{"compound": "cubic Co3Si", "space_group": "Pm-3m", "system": "spins alternating (111) planes", "method": "optB86b-vdW", "density of states within about 0.4 eV of the Fermi level [states/eV per atom]": 1.583, "largest spin moment on one atom [μB]": 0.000, "energy relative to the ferromagnetic start [meV per Co atom]": 3.17}
{"compound": "rhombohedral ordered Rb0.5K0.5ClF6", "space_group": "R-3", "system": "-2% biaxial strain in the (11-20) plane", "method": "DFT (r2SCAN)", "hole mass (harmonic mean over directions) [m_e]": 5.383, "energy relative to the unstrained cell [meV/atom]": 3.027, "mean in-plane stress, positive in tension [GPa]": -1.128}
{"compound": "triclinic BiFeO6Tl2", "space_group": "P1", "system": "spins parallel", "method": "DFT (r2SCAN)", "net moment [μB/atom]": 0.5}
{"compound": "hexagonal AgAuCs2Te2", "space_group": "P-6m2", "method": "WC", "volume [Å³/atom]": 36}
{"compound": "tetragonal Cr8Hf2TaTi", "space_group": "P-4m2", "method": "DFT (PBEsol)", "density of states within about 0.4 eV of the Fermi level [states/eV per atom]": 0.654, "shear modulus (Hill average) [GPa]": 83.60, "Young's modulus (Hill average) [GPa]": 222.7, "elastic constant C11 [GPa]": 335.1, "elastic constant C12 [GPa]": 156.7, "elastic constant C13 [GPa]": 171.0}
{"compound": "tetragonal ordered TiVSi0.5Ge0.5", "space_group": "I4mm", "method": "DFT (r2SCAN)", "theoretical band gap [eV]": 0.0}
{"compound": "LiHfIrSi", "space_group": "F-43m", "method": "TPSS", "energy of formation [eV/atom]": -0.8}
{"compound": "orthorhombic FeMnNi4Pt2", "space_group": "Pmm2", "system": "-1.6% biaxial strain in the (001) plane", "method": "DFT (PBEsol)", "density of states within about 0.2 eV of the Fermi level [states/eV per atom]": 0.891, "spin polarisation near the Fermi level [%]": -14.96, "largest spin moment on one atom [μB]": 3.326, "energy relative to the unstrained cell [meV/atom]": 5.911, "mean in-plane stress, positive in tension [GPa]": -4.770}
{"compound": "tetragonal ordered SrZr0.75Ti0.25O3", "space_group": "P4/mmm", "system": "at 2 GPa", "method": "AM05", "hole mass (harmonic mean over directions) [m_e]": 1.425}
{"compound": "orthorhombic Ga3Ti2Zn", "space_group": "Cmmm", "system": "-1.5% uniaxial strain along [100]", "method": "MACE-MPA-0 (machine-learned potential)", "energy relative to the unstrained cell [meV/atom]": 1.379, "uniaxial stress, positive in tension [GPa]": -1.898}
{"compound": "triclinic Al2Cu2S6Zn", "space_group": "P1", "method": "DFT (r2SCAN)", "energy of formation [eV/atom]": -0.8}
{"compound": "hexagonal Ni3Sn", "method": "DFT (r2SCAN)", "energy of formation [eV/atom]": -0.1, "experiment": "formation enthalpy -0.258 eV/atom (LT, 298 K, nominal composition Ni0.74Sn0.26, tin solution calorimetry)"}
{"compound": "antiperovskite Cr3NSn", "method": "DFT (PBEsol)", "volume [Å³/atom]": 12}
{"compound": "Sr4GeSeBr2", "space_group": "P2/m", "method": "DFT (PBEsol)", "theoretical band gap [eV]": 0.0}
{"compound": "tetragonal Ni2P", "space_group": "I4/mcm", "system": "on the lattice of Ni2B", "method": "DFT (r2SCAN)", "mean distance to the nearest neighbour [Å]": 2.120, "mean distance from the P site to its 10 nearest neighbours [Å]": 2.122}
{"compound": "Ta2WMo6", "space_group": "C2/m", "method": "TASK", "density of states within about 0.2 eV of the Fermi level [states/eV per atom]": 0.442}